Within DFT (PBEsol), HgZnSeTe in P2, No. 3 (-1.5% biaxial strain in the (001) plane) is found to have an atomic volume of 24.7 Å3/atom.